Calculated properties

ωB97M-V/SMD//B3LYP-D4 gives the fifth transition state in the aqueous cleavage of the Si-O bond of Si(CH2SiH3)(OH)2-OSiH3 (a cluster model of a low-k film or a silane's monolayer) by HF with H3O⁺ (3 further explicit waters, etchant at 1 mol/L, its parts already together, associative path; at this point: Si-O breaks) a WBI of the Si–O bond to the leaving group of 0.18, a partial charge on the central Si from IAO population analysis of 1.85 e and a leaving-oxygen IAO charge of -0.88 e.

ωB97M-V/SMD//B3LYP-D4 gives the Si(OSiH$_3$)$_2$(OH)-OSiH$_3$ cluster model of SiO$_2$ at the second transition state of Si–O cleavage by H$_3$PO$_4$(aq) with H$_3$O⁺(aq) (3 further explicit waters, etchant at 1 mol/L, its parts already together, associative path; at this point: H transfer) a WBI of the Si–O bond to the leaving group of 0.70, a partial charge on the central Si from IAO population analysis of 1.87 e and a leaving-oxygen IAO charge of -1.01 e.

ωB97M-V/SMD//B3LYP-D4 gives the first transition state in the aqueous cleavage of the Si-O bond of Si(OH)3-OSn(OH)3 (a cluster model of a silicate of Sn) by HF with H3O⁺ (3 further explicit waters, etchant at 1 mol/L, its parts already together, associative path; at this point: Si-F forms and H transfer) a WBI of the Si–O bond to the leaving group of 0.74, a partial charge on the central Si from IAO population analysis of 1.89 e, a leaving-oxygen IAO charge of -1.03 e and a forming-bond Si–F Wiberg index of 0.28.

ωB97M-V/SMD//B3LYP-D4 gives the second transition state in the aqueous cleavage of the Si-O bond of Si(OH)3-OSiH3 (a cluster model of SiO2) by acid hydrolysis with H3O⁺ (no further explicit waters, etchant at 1 mol/L, associative path; at this point: Si-O breaks) a WBI of the Si–O bond to the leaving group of 0.03, a partial charge on the central Si from IAO population analysis of 1.99 e and a leaving-oxygen IAO charge of -0.88 e.

ωB97M-V/SMD//B3LYP-D4 gives the first TS of the aqueous Si(OSiH$_3$)$_2$F-OSiH$_3$ + HCl reaction (Si-O bond breaking, cluster model of SiO$_2$) (3 further explicit waters, etchant at 1 mol/L, its parts already together, associative path; at this point: Si-Cl forms) a WBI of the Si–O bond to the leaving group of 0.69, a partial charge on the central Si from IAO population analysis of 1.85 e, a leaving-oxygen IAO charge of -1.00 e and a forming-bond Si–Cl Wiberg index of 0.39.

ωB97M-V/SMD//B3LYP-D4 gives the first intermediate in the aqueous cleavage of the Si-O bond of Si(OH)2-O in the ring Si(OH)2O(SiH2O)4 (a cluster model of SiO2) by water (3 further explicit waters, in pure water, associative path; at this point: adduct) a WBI of the Si–O bond to the leaving group of 0.58, a partial charge on the central Si from IAO population analysis of 1.88 e and a leaving-oxygen IAO charge of -1.03 e.

ωB97M-V/SMD//B3LYP-D4 gives the first transition state in the aqueous cleavage of the Si-O bond of Si(OCH3)2(CH2OC(O)(C(CH3)(=CH2)))-OCH3 by OH⁻ (3 further explicit waters, etchant at 1 mol/L, associative path; at this point: Si-O forms) a WBI of the Si–O bond to the leaving group of 0.71, a partial charge on the central Si from IAO population analysis of 1.76 e, a leaving-oxygen IAO charge of -0.76 e and a forming-bond Si–O Wiberg index of 0.13.

ωB97M-V/SMD//B3LYP-D4 predicts that the second intermediate in the aqueous cleavage of the Si-O bond of Si(NH2)3-OSiH3 (a cluster model of silicon oxynitride) by acid hydrolysis with H3O⁺ (3 further explicit waters, etchant at 1 mol/L, associative path; at this point: adduct) has a WBI of the Si–O bond to the leaving group of 0.67, a partial charge on the central Si from IAO population analysis of 1.80 e and a leaving-oxygen IAO charge of -1.02 e.